Bi3Fe2Mo2O13 (space group Fmm2, No. 42) | a learned potential, which relaxed it where DFT didn't | volume from machine-learning force field relaxation without DFT refinement 12.59 Å3/atom | energy of formation from structural optimisation using only a machine-learning force field -1.584 eV per atom | energy above hull after MLIP-only relaxation 111 meV atom⁻¹
CsMnAu6Cd2 (space group Cmmm) | the learned potential PET-OMATPES, at its own relaxed structure and not DFT's | volume from machine-learning force field relaxation without DFT refinement 22.21 Å3/atom | energy of formation from structural optimisation using only a machine-learning force field -0.176 eV per atom | energy above hull after MLIP-only relaxation 117 meV atom⁻¹
Zr2AlN MAX phase | the learned potential PET-MAD, at its own relaxed structure and not DFT's | volume from machine-learning force field relaxation without DFT refinement 16.42 Å3/atom | energy of formation from structural optimisation using only a machine-learning force field -1.202 eV per atom | energy above hull after MLIP-only relaxation 79 meV atom⁻¹
Sr5Mg3 (space group I4/mcm, No. 140) | the learned potential PET-MAD, at its own relaxed structure and not DFT's | volume from machine-learning force field relaxation without DFT refinement 43.71 Å3/atom | energy of formation from structural optimisation using only a machine-learning force field -0.011 eV per atom | energy above hull after MLIP-only relaxation 60 meV atom⁻¹
KLaIrO5 (space group P-1, No. 2) | a learned potential, which relaxed it where DFT didn't | volume from machine-learning force field relaxation without DFT refinement 14.84 Å3/atom | energy of formation from structural optimisation using only a machine-learning force field -1.832 eV per atom | energy above hull after MLIP-only relaxation 96 meV atom⁻¹
PtRhSe2Br2 (space group P2/m) | the learned potential PET-MAD, at its own relaxed structure and not DFT's | volume from machine-learning force field relaxation without DFT refinement 25.51 Å3/atom | energy of formation from structural optimisation using only a machine-learning force field -0.435 eV per atom | energy above hull after MLIP-only relaxation 88 meV atom⁻¹
Ta4NiB4S (space group Pmmn, No. 59) | a learned potential, which relaxed it where DFT didn't | volume from machine-learning force field relaxation without DFT refinement 11.71 Å3/atom | energy of formation from structural optimisation using only a machine-learning force field -0.698 eV per atom | energy above hull after MLIP-only relaxation 151 meV atom⁻¹
Li5TlS4 (space group P-4m2) | a learned potential, which relaxed it where DFT didn't | volume from machine-learning force field relaxation without DFT refinement 18.12 Å3/atom | energy of formation from structural optimisation using only a machine-learning force field -1.158 eV per atom | energy above hull after MLIP-only relaxation 80 meV atom⁻¹
lithium thioantimonate (space group Cc, No. 9) | a learned potential, which relaxed it where DFT didn't | volume from machine-learning force field relaxation without DFT refinement 20.79 Å3/atom | energy of formation from structural optimisation using only a machine-learning force field -0.964 eV per atom | energy above hull after MLIP-only relaxation 59 meV atom⁻¹
EuBe2Si2O7 (space group P1, No. 1) | the learned potential PET-OMATPES, at its own relaxed structure and not DFT's | volume from machine-learning force field relaxation without DFT refinement 10.67 Å3/atom | energy of formation from structural optimisation using only a machine-learning force field -2.975 eV per atom | energy above hull after MLIP-only relaxation 114 meV atom⁻¹
Fe2HfN3 (space group R3m, No. 160) | a learned potential, which relaxed it where DFT didn't | volume from machine-learning force field relaxation without DFT refinement 11.66 Å3/atom | energy of formation from structural optimisation using only a machine-learning force field -0.619 eV per atom | energy above hull after MLIP-only relaxation 98 meV atom⁻¹
Rb2Mo3Se7 (space group P321, No. 150) | the learned potential PET-MAD, at its own relaxed structure and not DFT's | volume from machine-learning force field relaxation without DFT refinement 29.92 Å3/atom | energy of formation from structural optimisation using only a machine-learning force field -0.864 eV per atom | energy above hull after MLIP-only relaxation 38 meV atom⁻¹
CoFeHTeO6 (space group Pc, No. 7) | a learned potential, which relaxed it where DFT didn't | volume from machine-learning force field relaxation without DFT refinement 9.87 Å3/atom | energy of formation from structural optimisation using only a machine-learning force field -1.343 eV per atom | energy above hull after MLIP-only relaxation 29 meV atom⁻¹
Hf3Ta2N4 (space group P6_3/mmc, No. 194) | the learned potential PET-MAD, at its own relaxed structure and not DFT's | volume from machine-learning force field relaxation without DFT refinement 12.23 Å3/atom | energy of formation from structural optimisation using only a machine-learning force field -1.555 eV per atom | energy above hull after MLIP-only relaxation 41 meV atom⁻¹
AcHfTaO6 (space group P312) | the learned potential PET-MAD, at its own relaxed structure and not DFT's | volume from machine-learning force field relaxation without DFT refinement 14.73 Å3/atom | energy of formation from structural optimisation using only a machine-learning force field -3.574 eV per atom | energy above hull after MLIP-only relaxation 24 meV atom⁻¹
Rb2OsNbO6 (space group P6_3mc, No. 186) | a learned potential, which relaxed it where DFT didn't | volume from machine-learning force field relaxation without DFT refinement 14.28 Å3/atom | energy of formation from structural optimisation using only a machine-learning force field -1.978 eV per atom | energy above hull after MLIP-only relaxation 39 meV atom⁻¹